{"formula": "hafnium at the Σ9 (114)[1-10] symmetric tilt grain boundary in bcc molybdenum", "case": "A = 0.84 nm² per solute", "xc": "DFT (PBEsol)", "remark": "the same calculation in r2SCAN missed its lab check", "solute segregation energy to the lowest-energy site from a substitutional site in bulk Mo (negative if bound) [eV]": -1.21}
{"formula": "Si(110) surface with all other sites capped by H", "case": "band of the Si-H stretch of SiH bonded to Si (one mode per cell) at the reacting site after the step SiH2CH3* → SiH* + CH4(g) (at two bonded surface atoms (Si-SiH2CH3 and Si-H)), lateral cell size 1.3 nm²", "xc": "r2SCAN+rVV10", "remark": "not checked against measurements; the product may have lower forms", "integrated IR absorption intensity per cell, polarised along the surface normal [km/mol]": 7.5}